Calculated properties

Calculations on niningerite (MgS) with derived from AMSET without the carriers' screening of phonons (r2SCAN's bands fitted to HSE06's, with spin-orbit coupling), and from the phonons' Boltzmann equation (r2SCAN) yield a peak figure of merit with electrons at 900 K for the lattice scaled from 300 K of 0.158.